First-principles data

HSE06 ΔSCF on r2SCAN+rVV10 geometries run on hydroxylated monoclinic HfO2(-111), with 2.3 terminal OH and 2.3 bridging OH per nm², C atom (bonded to O and 2 C) of intact adsorbed acetylacetone (enol), coverage 0.76 per nm² (remark: its lab check passed, but had no case like this; at best metastable, as a reacted form is lower; a bond of the surface opens) finished: C 1s core ionization energy (relative to the vacuum level of the surface with no adsorbate, calibrated using one experimental peak) = 291.27 eV
B2GP-PLYP-D3(BJ)//ωB97X-D3(BJ) run on gas-phase ion-pair formation e⁻ + Hf(OiPr)2 → Hf(OiPr)⁺ + OiPr⁻ + e⁻ (remark: not checked against measurements) finished: thermochemical reaction threshold ΔE(0 K) = 9.47 eV
DFT-r2SCAN run on the hcp Ru(0001) / 4 atomic planes of rock-salt ZrN(001) / hcp Ru(0001) junction, listed from the bottom up, matched at 5:3:5 surface cells, strained by up to 1.4%, each crystal's close-packed rows turned from the last one's by 14° then 14° (remark: an idealized interface) finished: net charge per unit area of the bottom Ru from Bader analysis = -2.8 e/nm², total Bader net charge of the ZrN divided by cross-sectional area = 5.5 e/nm², net Bader charge per unit area of the upper Ru = -2.8 e/nm²
transition-state theory on rev-vdW-DF2//r2SCAN+rVV10 run on clean (110) facet of W, reaction MoCl5 → MoCl4* + Cl* at a full inhibitor layer of C6H6 (bound by C6H6 → C6H5* + ½ H2; 2.7 per nm²), less one molecule per cell,, 1.48 nm² cell, gas at 10 Pa (remark: not checked against measurements; from a constrained structure, not a true saddle; its electronic state is in doubt; the product can fall back, so it assumes a further step that takes 1 s; with estimated vibrations) finished: log10 of the site-normalised net rate (s⁻¹) at 250 °C, parallel reactions not considered = 0.0, log10 of the site-normalised net rate (s⁻¹) at 400 °C, parallel reactions not considered = 0.2, log10 of the site-normalised net rate (s⁻¹) at 550 °C, parallel reactions not considered = 0.4